{"formula": "CsAg3Hg2SnAs4Se12", "sg": "P1", "xc": "r2SCAN+rVV10", "mass density [g/cm^3]": 5.69, "cohesion energy [eV per atom]": 2.91}
{"formula": "Ag2PdPtS4", "sg": "Pbam, no. 55", "xc": "r²SCAN", "mass density [g/cm^3]": 6.93, "decomposition energy (negative if stable) [meV atom⁻¹]": 22, "cohesion energy [eV per atom]": 3.73}
{"formula": "Ba4Bi2Cd2O10(O2)", "sg": "Cm, no. 8", "xc": "r²SCAN", "mass density [g/cm^3]": 7.00, "decomposition energy (negative if stable) [meV atom⁻¹]": 51, "cohesion energy [eV per atom]": 4.29}
{"formula": "K4Ca(CN2)3", "sg": "R-3m", "xc": "r²SCAN", "mass density [g/cm^3]": 2.28, "decomposition energy (negative if stable) [meV atom⁻¹]": -12, "cohesion energy [eV per atom]": 4.81}
{"formula": "Bi4Te", "sg": "P-3m1, no. 164", "xc": "r2SCAN+rVV10", "mass density [g/cm^3]": 9.05, "decomposition energy (negative if stable) [meV atom⁻¹]": 4, "cohesion energy [eV per atom]": 2.61, "N(EF) [per eV per atom]": 0.036}
{"formula": "Sr3LaCuMn2O9", "sg": "Cm, no. 8", "xc": "r2SCAN+U", "mass density [g/cm^3]": 5.80, "N(EF) [per eV per atom]": 0.073}
{"formula": "CdZnSb3As", "sg": "P41", "xc": "r²SCAN", "mass density [g/cm^3]": 5.47, "decomposition energy (negative if stable) [meV atom⁻¹]": 37, "cohesion energy [eV per atom]": 2.25}
{"formula": "Sc2ZrRu3", "sg": "P4/mmm, no. 123", "xc": "r²SCAN", "mass density [g/cm^3]": 8.04, "decomposition energy (negative if stable) [meV atom⁻¹]": 6, "N(EF) [per eV per atom]": 0.48}
{"formula": "MgBe4Se5", "sg": "I-4, no. 82", "xc": "r²SCAN", "mass density [g/cm^3]": 4.02, "decomposition energy (negative if stable) [meV atom⁻¹]": 38, "cohesion energy [eV per atom]": 3.96}
{"formula": "VCr3N", "sg": "P4/nmm, no. 129", "xc": "r²SCAN", "mass density [g/cm^3]": 6.60, "cohesion energy [eV per atom]": 4.48, "N(EF) [per eV per atom]": 0.459}
{"formula": "OsTeSe", "sg": "P213", "xc": "r2SCAN+rVV10", "mass density [g/cm^3]": 11.08, "decomposition energy (negative if stable) [meV atom⁻¹]": 20, "cohesion energy [eV per atom]": 4.80}
{"formula": "Ni2Al2GeSi", "sg": "Pnma, no. 62", "xc": "r²SCAN", "mass density [g/cm^3]": 5.33, "decomposition energy (negative if stable) [meV atom⁻¹]": 37, "cohesion energy [eV per atom]": 4.63, "N(EF) [per eV per atom]": 0.28}
{"formula": "Mg2AlF7", "sg": "P-1, no. 2", "xc": "r²SCAN", "mass density [g/cm^3]": 3.27, "decomposition energy (negative if stable) [meV atom⁻¹]": 30, "cohesion energy [eV per atom]": 5.14}
{"formula": "HfNb4Cu2", "sg": "I4mm, no. 107", "xc": "r²SCAN", "mass density [g/cm^3]": 9.55, "decomposition energy (negative if stable) [meV atom⁻¹]": 67, "cohesion energy [eV per atom]": 5.71, "N(EF) [per eV per atom]": 0.92}
{"formula": "Ta2NbRe2", "sg": "I4/mmm", "xc": "r²SCAN", "mass density [g/cm^3]": 16.61, "decomposition energy (negative if stable) [meV atom⁻¹]": 19, "cohesion energy [eV per atom]": 7.80, "N(EF) [per eV per atom]": 0.26}
{"formula": "Ni2Ir2Pt", "sg": "C2/m, no. 12", "xc": "r²SCAN", "mass density [g/cm^3]": 17.72, "decomposition energy (negative if stable) [meV atom⁻¹]": 68, "cohesion energy [eV per atom]": 5.84, "N(EF) [per eV per atom]": 0.96}
{"formula": "zincblende HgSe", "sg": "F-43m, no. 216", "xc": "r2SCAN+D4", "mass density [g/cm^3]": 7.95, "decomposition energy (negative if stable) [meV atom⁻¹]": 13, "N(EF) [per eV per atom]": 0.01, "lab value": "density 8.266 g/cm³ (tiemannite)"}
{"formula": "Mn2BeB", "sg": "Amm2, no. 38", "xc": "r²SCAN", "mass density [g/cm^3]": 5.85, "decomposition energy (negative if stable) [meV atom⁻¹]": 112, "cohesion energy [eV per atom]": 4.32, "N(EF) [per eV per atom]": 0.41}
{"formula": "HfZr2N4", "sg": "I-42d", "xc": "r²SCAN", "mass density [g/cm^3]": 9.01, "decomposition energy (negative if stable) [meV atom⁻¹]": 71, "cohesion energy [eV per atom]": 7.04}
{"formula": "BaHg3Po4", "sg": "I-42m, no. 121", "xc": "r2SCAN+rVV10", "mass density [g/cm^3]": 9.07, "decomposition energy (negative if stable) [meV atom⁻¹]": 79, "cohesion energy [eV per atom]": 2.20, "N(EF) [per eV per atom]": 0.26}
{"formula": "LuGaO3", "sg": "P63cm", "xc": "r²SCAN", "mass density [g/cm^3]": 8.23, "decomposition energy (negative if stable) [meV atom⁻¹]": 12, "cohesion energy [eV per atom]": 6.13, "lab value": "LuGaO3 (phase not stated): density 8.8 g/cm³"}
{"formula": "Sc5Ti3N8", "sg": "R-3m, no. 166", "xc": "r²SCAN", "mass density [g/cm^3]": 4.73, "decomposition energy (negative if stable) [meV atom⁻¹]": 4, "cohesion energy [eV per atom]": 6.62, "N(EF) [per eV per atom]": 0.27}
{"formula": "ZrW2N4", "sg": "Pbcn", "xc": "r²SCAN", "mass density [g/cm^3]": 10.75, "decomposition energy (negative if stable) [meV atom⁻¹]": -168, "cohesion energy [eV per atom]": 6.96}
{"formula": "Fe2TiO5", "sg": "Cmc21, no. 36", "xc": "r2SCAN+U", "mass density [g/cm^3]": 4.35, "decomposition energy (negative if stable) [meV atom⁻¹]": 19, "lab value": "Fe2TiO5 (pseudobrookite, Cmcm): density 4.39 g/cm³ (calculated from unit cell, X-ray)"}